First-principles data

SrCa$_{2}$O$_{3}$ (P$\bar{3}$m1), temperature: 500; r2SCAN; lattice contribution to the c-axis thermal conductivity at 500 K from Boltzmann transport theory at the r2SCAN level 4.76 W/(m·K)